Crystal & Symmetry & Theory & Result \\
\hline
V4Mo3Sn & P4/mmm, #123 & DFT-r2SCAN & per-atom electron population of the occupied V(3d) states 3.9; occupied V 3d band center relative to the Fermi level -1.80 eV; per-atom electron population of the occupied Mo(4d) states 5.4; occupied Mo 4d band center relative to the Fermi level -2.32 eV; per-atom electron population of the occupied Sn(5s) states 1.3; occupied Sn 5s band center relative to the Fermi level -8.84 eV \\
TaNb2Te6 & C2/m & r2SCAN+rVV10 & per-atom electron population of the occupied Te(5p) states 4.1; occupied Te 5p band center relative to the Fermi level -3.09 eV \\
CsAlBP2O8(OH) & P21/c & DFT-r2SCAN & per-atom electron population of the occupied Cs(5p) states 6.0; Cs 5p-band center vs. VBM (occupied states) -5.62 eV; per-atom electron population of the occupied Al(3p) states 0.8; Al 3p-band center vs. VBM (occupied states) -5.26 eV; per-atom electron population of the occupied H(1s) states 0.3; H 1s-band center vs. VBM (occupied states) -7.00 eV \\
MgFe(SeO4)2 & I-4m2, #119 & r2SCAN+U & per-atom electron population of the occupied Fe(3d) states 6.1; Fe 3d-band center vs. VBM (occupied states) -3.42 eV; per-atom electron population of the occupied Se(4p) states 1.4; Se 4p-band center vs. VBM (occupied states) -7.41 eV; per-atom electron population of the occupied O(2p) states 4.9; O 2p-band center vs. VBM (occupied states) -4.26 eV \\
LaMgRhSn2 & P4/nmm & DFT-r2SCAN & per-atom electron population of the occupied Sn(5s) states 1.4; occupied Sn 5s band center relative to the Fermi level -7.64 eV; per-atom electron population of the occupied Sn(5p) states 3.1; occupied Sn 5p band center relative to the Fermi level -2.56 eV \\
LuY15O24 & C2 & DFT-r2SCAN & per-atom electron population of the occupied Lu(5d) states 1.2; Lu 5d-band center vs. VBM (occupied states) -1.99 eV; per-atom electron population of the occupied Lu(4f) states 14; Lu 4f-band center vs. VBM (occupied states) -1.29 eV; per-atom electron population of the occupied Y(4d) states 1.2; Y 4d-band center vs. VBM (occupied states) -1.99 eV \\
Sc4Co2IrCu & R-3m, #166 & DFT-r2SCAN & per-atom electron population of the occupied Sc(3d) states 2.0; occupied Sc 3d band center relative to the Fermi level -2.13 eV; per-atom electron population of the occupied Co(3d) states 7.8; occupied Co 3d band center relative to the Fermi level -2.01 eV; per-atom electron population of the occupied Ir(5d) states 8.1; occupied Ir 5d band center relative to the Fermi level -3.04 eV \\
YSc2GaC & P4/mmm & DFT-r2SCAN & per-atom electron population of the occupied Y(4d) states 2.0; per-atom electron population of the occupied Sc(3d) states 1.7; occupied Sc 3d band center relative to the Fermi level -1.77 eV; per-atom electron population of the occupied Ga(4s) states 1.3; occupied Ga 4s band center relative to the Fermi level -5.85 eV; per-atom electron population of the occupied Ga(4p) states 2.8 \\
C16H18N2O3S & P-1 & r2SCAN+rVV10 & per-atom electron population of the occupied C(2p) states 2.7; C 2p-band center vs. VBM (occupied states) -4.97 eV; per-atom electron population of the occupied H(1s) states 0.7; H 1s-band center vs. VBM (occupied states) -5.21 eV; per-atom electron population of the occupied O(2p) states 4.5; O 2p-band center vs. VBM (occupied states) -4.02 eV \\
Ga4SnSe7 & Pmn2_1, #31 & r2SCAN+rVV10 & per-atom electron population of the occupied Ga(4s) states 1.0; Ga 4s-band center vs. VBM (occupied states) -7.17 eV; per-atom electron population of the occupied Ga(4p) states 1.7; per-atom electron population of the occupied Sn(5s) states 1.9; Sn 5s-band center vs. VBM (occupied states) -5.47 eV; per-atom electron population of the occupied Sn(5p) states 1.7 \\
Ba3O2(PO4) & Cm, #8 & DFT-r2SCAN & per-atom electron population of the occupied Ba(5p) states 5.9; Ba 5p-band center vs. VBM (occupied states) -10.47 eV; per-atom electron population of the occupied P(3p) states 1.1; P 3p-band center vs. VBM (occupied states) -5.00 eV; per-atom electron population of the occupied O(2p) states 5.2; O 2p-band center vs. VBM (occupied states) -2.04 eV \\
PdAgAu2Sn6 & P2_1/c, #14 & DFT-r2SCAN & per-atom electron population of the occupied Pd(4d) states 9.3; occupied Pd 4d band center relative to the Fermi level -3.60 eV; per-atom electron population of the occupied Ag(4d) states 9.8; occupied Ag 4d band center relative to the Fermi level -5.39 eV; per-atom electron population of the occupied Au(5d) states 9.6; occupied Au 5d band center relative to the Fermi level -5.02 eV \\
9R-BaRhO3 & - & DFT-r2SCAN & per-atom electron population of the occupied Ba(5p) states 5.9; occupied Ba 5p band center relative to the Fermi level -11.90 eV; per-atom electron population of the occupied Rh(4d) states 7.0; occupied Rh 4d band center relative to the Fermi level -3.83 eV; per-atom electron population of the occupied O(2p) states 5.0; occupied O 2p band center relative to the Fermi level -3.56 eV \\
K2Mn2Si3O9 & Pc, #7 & r2SCAN+U & per-atom electron population of the occupied O(2p) states 5.2; O 2p-band center vs. VBM (occupied states) -4.04 eV \\
YRh4Bi & F-43m, #216 & DFT-r2SCAN & per-atom electron population of the occupied Y(4d) states 2.1; occupied Y 4d band center relative to the Fermi level -2.82 eV; per-atom electron population of the occupied Rh(4d) states 8.3; occupied Rh 4d band center relative to the Fermi level -2.49 eV; per-atom electron population of the occupied Bi(6s) states 1.7; occupied Bi 6s band center relative to the Fermi level -11.40 eV \\
AgCuO2 & C2/m, #12 & DFT-r2SCAN & per-atom electron population of the occupied Ag(4d) states 9.7; occupied Ag 4d band center relative to the Fermi level -3.18 eV; per-atom electron population of the occupied Cu(3d) states 9.1; occupied Cu 3d band center relative to the Fermi level -3.52 eV; per-atom electron population of the occupied O(2p) states 5.0; occupied O 2p band center relative to the Fermi level -4.14 eV \\
La3Ni2Ge3 & Cmcm & DFT-r2SCAN & per-atom electron population of the occupied La(5d) states 2.1; occupied La 5d band center relative to the Fermi level -2.22 eV; per-atom electron population of the occupied La(4f) states 0.2; occupied La 4f band center relative to the Fermi level -1.36 eV; per-atom electron population of the occupied Ni(3d) states 8.9; occupied Ni 3d band center relative to the Fermi level -1.67 eV \\
Ag5Zn2Ga12 & C2/m, #12 & DFT-r2SCAN & per-atom electron population of the occupied Ga(4p) states 2.1; occupied Ga 4p band center relative to the Fermi level -3.79 eV \\
AuAsOS & P2_1, #4 & DFT-r2SCAN & per-atom electron population of the occupied O(2p) states 4.8; O 2p-band center vs. VBM (occupied states) -4.11 eV; per-atom electron population of the occupied S(3p) states 4.5; S 3p-band center vs. VBM (occupied states) -3.30 eV \\
Li2CuF4 & P4_122, #91 & r2SCAN+U & per-atom electron population of the occupied Cu(3d) states 9.1; Cu 3d-band center vs. VBM (occupied states) -2.63 eV; per-atom electron population of the occupied F(2p) states 5.8; F 2p-band center vs. VBM (occupied states) -2.78 eV \\
Cu2InTe3 & Imm2, #44 & r2SCAN+rVV10 & per-atom electron population of the occupied Cu(3d) states 9.8; occupied Cu 3d band center relative to the Fermi level -2.45 eV; per-atom electron population of the occupied In(5s) states 1.2; occupied In 5s band center relative to the Fermi level -6.03 eV; per-atom electron population of the occupied In(5p) states 1.7; per-atom electron population of the occupied Te(5s) states 1.8 \\
IrSe2 & Pnma, #62 & DFT-r2SCAN & per-atom electron population of the occupied Ir(5d) states 7.7; occupied Ir 5d band center relative to the Fermi level -3.18 eV; per-atom electron population of the occupied Se(4p) states 4.2; occupied Se 4p band center relative to the Fermi level -4.12 eV \\
C6H6AgN3O5 & P-1, #2 & r2SCAN+rVV10 & per-atom electron population of the occupied Ag(4d) states 9.8; Ag 4d-band center vs. VBM (occupied states) -1.74 eV; per-atom electron population of the occupied C(2p) states 2.3; C 2p-band center vs. VBM (occupied states) -5.71 eV; per-atom electron population of the occupied O(2p) states 4.6; O 2p-band center vs. VBM (occupied states) -3.94 eV \\
CuFe2Cl6 & Cc, #9 & r2SCAN+U+rVV10 & per-atom electron population of the occupied Cu(3d) states 9.4; Cu 3d-band center vs. VBM (occupied states) -1.94 eV; per-atom electron population of the occupied Fe(3d) states 6.2; Fe 3d-band center vs. VBM (occupied states) -4.03 eV; per-atom electron population of the occupied Cl(3p) states 5.6; Cl 3p-band center vs. VBM (occupied states) -2.84 eV \\